As$_{2}$Cu$_{3}$Rb$_{3}$ (space group R$\bar{3}$m), temperature: 600 by self-consistent phonons (a learned potential corrected by PBEsol, on DFT's structure as the potential relaxed it when warm) → minimum static SCPH frequency in the superlattice at 600 K with a PBEsol-corrected potential 18 cm-1, static frequency of the softest cell-doubling phonon at 600 K (SCPH, PBEsol-corrected potential) 27 cm-1, static SCPH frequency of the lowest Γ-point optical mode at 600 K with a PBEsol-corrected potential 47 cm-1, static frequency of the lowest zone-center optical phonon, if polar, at 600 K (SCPH, PBEsol-corrected potential) 47 cm-1, degree of anharmonicity at 600 K from SCPH with a PBEsol-corrected machine-learning potential 0.41, volume per atom at 600 K (SCPH, PBEsol-corrected ML potential) 27.60 Å³ per atom